First-principles data

N2* → 2 N* on NH-precovered Rh(211) (9.4 NH/nm²), 1.07 nm² cell by rev-vdW-DF2 (remark: not checked against measurements; the layer rearranges into a higher form than its reference, and a lower one may exist) -> reaction energy with each species adsorbed separately 1.98 eV
attack of HF on Si(OH)3-OSn(OH)3 (a cluster representing tin silicate) that breaks the Si–O bond in water, 3 further explicit waters, etchant at 1 mol/L, associative path by PBE0-D3(BJ)/SMD//B3LYP-D4 (remark: this method missed its lab check; the metal has fewer neighbors than in many solids, so may react far more easily than its film; the metal may hold too few waters; forms with a further bridge, which can be much lower, were left out) -> effective activation Gibbs energy at 25 °C (maximum rise above the lowest preceding minimum, reactants included) 46.3 kJ/mol, log10 of the Eyring rate constant per bond (s⁻¹) at 25 °C and 1 M etchant 4.7
gaseous Fe(C2H4)(CO)3, name: tricarbonyl(ethylene)iron by G0W0@ωB97X-D3(BJ)//ωB97X-D3(BJ) (remark: not checked against measurements; a ground state's spin is unsure) -> negative of the energy of occupied level 19 relative to vacuum, counted from the highest, degenerate levels grouped 16.6 eV, negative of the energy of occupied level 20 relative to vacuum, counted from the highest, degenerate levels grouped 18.6 eV, negative of the energy of occupied level 21 relative to vacuum, counted from the highest, degenerate levels grouped 19.0 eV, negative of the energy of occupied level 22 relative to vacuum, counted from the highest, degenerate levels grouped 20.0 eV, negative of the energy of occupied level 23 relative to vacuum, counted from the highest, degenerate levels grouped 24.9 eV, negative of the energy of occupied level 24 relative to vacuum, counted from the highest, degenerate levels grouped 34.5 eV
hydroxyl-terminated α-Al2O3(0001) (15.3 μ-OH/nm²), band of the bend of OH bonded to Mo (one mode per cell) at the reacting site after the step O-MoCl4* + H2O → O-MoCl3(OH)* + HCl (earlier: MoCl5 binds at O-H and loses Cl as HCl), 1.4 nm² cell by rev-vdW-DF2 (remark: not checked against measurements; the product may have lower forms) -> absolute IR intensity A per cell (E-field perpendicular to the surface) 36 km/mol
tetragonal (P42/nmc) HfO2 with Y on 6.25% of the cation sites and compensating vacancies on 1.56% of the O sites, clamped to the polar phase's (111) plane at -2% biaxial strain, in its own lowest orientation, one quasi-random Hf30Y2O63 cell by DFT (LDA) (remark: the same calculation in r2SCAN+rVV10 missed its lab check; the tetragonal cell is distorted, and is tetragonal only on average) -> energy referenced to the polar Pca21 film 9.0 meV per formula unit
cubic boron nitride, C-vacancy pair (C_{B}–V_{B}), charge -1, spin 1/2, about Cs symmetry, nucleus: N with 3 B at 1.51 to 1.52 Å, with the most spin by r2SCAN on HSE06 geometries -> e²Qq/h (¹⁴N) 1.88 MHz, atomic spin population (Voronoi partitioning) 0.592 electrons
rutile SnO2 (space group P42/mnm), F on O's site next to N on O's site, charge 0, C2v symmetry, local vibrational mode: the 2nd highest of 3 by DFT (r2SCAN) (remark: its lab check passed, but had no case like this; may lie within the host's longitudinal optical band) -> harmonic frequency 791 cm⁻¹
cation-terminated In0.5Ga0.5As(001) capped with Al2O3, In atom (bonded to 2 O at 2.14 to 2.21 Å and 2 As at 2.57 to 2.61 Å; 3.1 Å from the defect's centre; 0.6 Å into the In0.5Ga0.5As from the interface) at an O vacancy (charge 0; at the interface) in a stack by HSE06 ΔSCF (remark: atoms' shifts narrowly missed their lab check; one small model of the interface; the alloy is an ordered stand-in; includes a wider rearrangement of the stack; its carriers may lie in a trap of the stack's own; atoms move off their sites) -> In 3d core-level shift relative to the same atom in the defect-free structure 0.23 eV
α-silicon nitride, substitutional O on the N site (O_{N}), on the 6c site with 3 Si neighbours at a mean 1.73 Å by DFT (r2SCAN) (remark: this charge state isn't settled) -> r_min(O–Si), charge state q = -3 1.84 angstrom, distance of the O atom from the lattice site, charge -3 1.61 angstrom
4H-silicon carbide, complex formed by substitutional vanadium on the Si site and the F interstitial, 4H polytype, charge -2, spin 1, on the hexagonal site of Si, about Cs symmetry, nucleus: C with 3 Si at 1.81 to 1.88 Å and 1 V at 2.08 Å, 2.08 Å from the atom with the most spin, mean of 3 alike by DD-PBE0 on HSE06 geometries -> ¹³C Fermi contact term a -11.3 MHz, dipolar part of the ¹³C hyperfine interaction, (A∥ − A_iso)/2 -0.16 MHz, atomic spin population (Voronoi partitioning) -0.011 electrons
an O vacancy with added F near the interface of SiO2 on Si(001) (model 2), 0.8 Å into the Si from interface 1 by HISS (remark: one site in one model; shallow levels aren't counted; the passivant doesn't stay bonded at the defect) -> charge state of lowest formation energy with E_F at the silicon valence band edge 1 e, equilibrium defect charge for the Fermi level at E_C of Si -1 e
reaction TiCp2* → Ti(Cp)* + (Cp)* on Si/Ti-terminated C54-TiSi2(131) (axes a < b < c) by r2SCAN+rVV10//rev-vdW-DF2 (remark: this method puts whole depositions too far uphill; an adsorbate's ring lies on the surface, and has nearly left its metal) -> reaction energy with each species adsorbed separately -0.23 eV
Si(111), with one H on each top Si atom, then modified (added HCl: 0.9 per nm²), recoil ejection of H from the surface, kick along the outward normal to the H atom, which has 1 H-Si bond to the surface and is outermost, 1.15 nm² cell at 0 K, one trajectory after a recoil of 3.593 eV by r2SCAN molecular dynamics -> magnetization integrated over the atomic spheres of the H at 2.18 fs 0.00 μ_B, magnetization integrated over the atomic spheres of the H at 5.1 fs 0.00 μ_B, magnetization integrated over the atomic spheres of the H at 9.62 fs 0.33 μ_B, magnetization integrated over the atomic spheres of the H at 15.06 fs 0.36 μ_B
Cu (space group Fm-3m), Ge-O pair (Ge on Cu's site and interstitial O), 108-site supercell, 1.87 Å apart, sharing no host neighbours, O beside 5 Cu by RPBE on rescaled r2SCAN geometries (remark: not checked against measurements) -> E_b (positive if bound) 0.014 eV
wurtzite GaN (space group P63mc), Al on Ga's site next to Cd on Ga's site, charge 0, spin 1/2, about Cs symmetry, nucleus: Cd with 4 N at 2.14 to 2.26 Å, part of the defect, 2.26 Å from the atom with the most spin by PBEsol on HSE06 geometries -> atomic spin population (Voronoi partitioning) 0.034 electrons
hexagonal La2O3(0001) hydroxylated to 10.0 OH/nm², reaction O-ZrCl3* + H2O → O-ZrCl2(OH)* + HCl (co-reactant's ligand exchange; following O-H* + ZrCl4 → O-ZrCl3* + HCl; the grafted Zr is bonded to one O and two OH of the surface), 1.20 nm² cell by transition-state theory on r2SCAN+rVV10 (remark: this method missed its lab check on barriers; the barrier may be largely the molecule's release from another site; the products lie above the transition state) -> log10 k (s⁻¹) for barrier crossing from the adsorbed state, 400 °C 6.5
hydroxylated monoclinic ZrO2(-111) surface (4.5 bridging OH/nm²), Si atom (bonded to 3 H and Si, and to 2 O of the surface) of intact adsorbed Si2H6, coverage 0.75 per nm² by HSE06 ΔSCF on r2SCAN+rVV10 geometries (remark: not checked against measurements; a bond of the surface opens) -> BE(Si 2p3/2) − BE(Si 2p3/2, Si bonded to 3 H and Si in Si2H6 gas) -1.55 eV
TiN(111)/orthorhombic Hf0.5Zr0.5O2/TiN(111) stack with 5.6 additional O atoms per nm², O atom (bonded to 3 Ti at 2.20 to 2.27 Å and 2 Zr at 2.30 to 2.37 Å; 3.0 Å from the defect's centre; 1.4 Å outside the electrode's outer plane that the polarization points away from) at N on O's site (1.3 Å outside the electrode's outer plane that the polarization points away from) in a stack by PBEsol ΔSCF on r2SCAN geometries (remark: atoms' shifts narrowly missed their lab check; one small model of the interface; the oxide has a head-to-head domain wall; the oxide's binding energies are probably too high) -> O 1s BE (vs. E_F, calibrated to one measured line) 531.42 eV
F-terminated m-ZrO2(-111) (18.0 F nm⁻²), reaction Zr* + 4 F* + 2 Hacnac(g) → Zr vacancy + ZrF2(acnac)2(g) + 2 HF(g) (acnac = 4-iminopent-2-en-2-olate) at a top Zr atom (originally bonded to 6 F; already out on the surface, 6.4 Å from its lattice site), in a rebuilt form of the surface, 1.33 nm² cell by RPBE//r2SCAN+rVV10 (remark: r2SCAN+rVV10 missed its lab check on which materials etch; the surface has many rebuilt forms, and lower ones may exist; the surface is metastable, as it has a lower form) -> overall ΔE per removed atom 1.53 eV
amorphous-phase Ga2O3, O atom (neighbours Ga at 1.91 Å (which has 5 O), Ga at 1.93 Å (5 O), Ga at 1.94 Å (5 O)), defect-free, quenched sample 5, 1 eV broadening, energy scale calibrated to ZnO's measured peak by r2SCAN with a full core hole (remark: such values missed their lab check; a learned potential made the glass) -> energy of the 5th of 5 peaks in the oxygen K-edge X-ray absorption spectrum 547.1 eV
Pd_Mo in a-Mo2C, mean over sites by RPBE on r2SCAN geometries (remark: not checked against measurements; a learned potential made the glass; some hops end in hardly any well; sites were chosen for an easy hop of the host's atom) -> jump barrier into an adjacent molybdenum vacancy 0.42 eV, activation energy of the vacancy hop relative to that of Mo itself (difference in barriers minus vacancy binding) -0.91 eV
bare buckled-dimer Ge(100)-p(2×2) surface, band of the umbrella of CH3 bonded to N (2 modes per cell) at the reacting site after the step SiMe3(NMe2) → SiMe3* + NMe2*, 1.3 nm² cell by r2SCAN+rVV10 (remark: the product may have lower forms) -> mean harmonic wavenumber weighted by IR intensity 1437 cm⁻¹, harmonic wavenumber after deuteration (H → D) 1042 cm⁻¹
tetragonal KNbO3(001) thin film (space group P4mm) with iron (001) top and bottom electrodes shorted together, 17 cation planes thick, ending in NbO2, bcc Fe strained to fit the film, abrupt single-domain model by r2SCAN+rVV10 (remark: not checked against measurements; sensitive to the k-mesh; carriers spilled into the film in r2SCAN+rVV10, so barriers and fields reflect a pinned band edge, not the interface) -> electric displacement at the centre of the film 21.7 μC/cm²
the gas-phase abstraction Rh(MeCp)(chd) + CH3 → Rh(cyclo[C(CH2)CHCHCHCH])(chd) + CH4, chd: 1,3-cyclohexadiene by PBE0-D3(BJ)//ωB97X-D3(BJ) (remark: the same calculation in ωB97M-V missed its lab check on activation energies) -> enthalpic barrier at 298 K from infinitely separated reactants along the doublet reaction path 27.8 kJ/mol